DFT results

[rev-vdW-DF2] ZnSiF6 (zinc hexafluorosilicate) [P4/mmm, tetragonal]: volume = 14.6 Å³/atom
[PET-OMAD-S (machine-learned potential)] MgZn5O6 [P-3m1, trigonal], under uniaxial strain of -3% in the [11-20] direction: volume = 9.5 Å³/atom